Simulation summary

Crystal	Case	Method	Result
(0001) surface of α-Al2O3, hydroxylated with 15.3 bridging OH per nm²	reaction O-H* + InCp → O-In* + CpH (first ligand exchange), cell area 1.37 nm²	r²SCAN+rVV10	saddle-point distance R(H···C) of the bond formed in the reaction 1.36 Å; saddle-point distance R(In···O) of the bond formed in the reaction 2.41 Å; saddle-point distance R(O···H) of the bond broken in the reaction 1.32 Å; In-C distance at the transition state (a bond that the reaction breaks, shortest of 5) 3.03 Å; In-C distance at the transition state (a bond that the reaction breaks, longest of 5) 3.18 Å; lower limit of the transition-state imaginary vibrational frequency 1159 1/cm
bare Al(111)	reaction C5H5* + H* → CpH (ligand's removal by adsorbed hydrogen; following CpH → C5H5* + H*), 1.10 nm² cell	r²SCAN+rVV10	R(H-C) in the transition-state geometry, new bond 1.65 Å; TS bond length of the shorter of the two H–Al bonds that are cleaved 1.73 Å; TS bond length of the longer of the two H–Al bonds that are cleaved 3.35 Å; R(C-Al) in the transition-state geometry, bond broken 2.95 Å; lower limit of the transition-state imaginary frequency 803 1/cm
otherwise clean 2×2-reconstructed InP(111)A	reaction AsH3(g) + CH3* → AsH2* + CH4(g) (exchange with a surface group; the molecule's H atom bonds to the surface group's C atom, and the rest of the molecule stays on the surface) at a surface In atom, next to an H-covered P atom, in-plane cell area 1.80 nm²	r²SCAN+rVV10	R(H-C) in the transition-state geometry, new bond 1.52 Å; R(As-H) in the transition-state geometry, bond broken 1.77 Å; R(In-C) in the transition-state geometry, bond broken 2.37 Å; lower limit of the transition-state imaginary frequency 1087 1/cm